formula & space group & theory & lattice parameter along the a axis [Å] & length of lattice vector c [Å] \\
\hline
rhombohedral TiHf₆C₇ & R-3m & r2SCAN meta-GGA & 3.255 & 55.69 \\